Simulation summary

* Ca2SnS4 [Cmmm]: r2SCAN meta-GGA density 3.07 g/cm³, energy above competing phases 19 meV/atom, cohesive energy 4.35 eV/atom [lab value: Ca2SnS4 (orthorhombic, Pnma): density = 2.9256 g/cm³ (calculated from X-ray cell)]
* Nb3N [Pnma], (120) surface: DFT-LDA work function 3.84 eV
* Bi3AsSe3 (10-3) [P21/m]: r2SCAN meta-GGA surface energy 0.16 J/m²
* dicobalt germanide (013) [Pnma]: r2SCAN meta-GGA surface energy 1.40 J/m²
* Lu2ZrO5 (011) [Cmcm]: r2SCAN meta-GGA surface energy 1.15 J/m²
* In4S3 [Pnnm], start: r²SCAN: G0W0@r2SCAN least direct gap by G0W0 from r2SCAN 1.24 eV, excess of the least direct gap over the band gap by G0W0 from r2SCAN 0.02 eV
* LaNi4Si [Cmmm], temperature: 1600: PET-MAD, by classical dynamics mean linear thermal expansion from 300 K to 1600 K in dynamics under a universal potential 15.2 10⁻⁶/K
* Cu2Zn [P-3m1]: r2SCAN+D4 density 8.89 g/cm³, energy above competing phases 51 meV/atom, states at Fermi level 0.25 per eV per atom
* Laves phase Ti2Ni3Si (21-30): r2SCAN meta-GGA surface energy 2.52 J/m²
* A15 Cr3Ge: DFT (PBEsol) shear modulus 145 GPa, Young's modulus 365 GPa
* TaPd5Au2 [I4/mmm], neutral Au vacancy (V_Au): r2SCAN meta-GGA energy of a vacancy of the most electronegative element 1.04 eV, change of the net moment by a vacancy 0.00 μB
* In15CrSe16S8 [Cm]: r2SCAN+rVV10 density 4.22 g/cm³, energy above competing phases 121 meV/atom, cohesive energy 3.39 eV/atom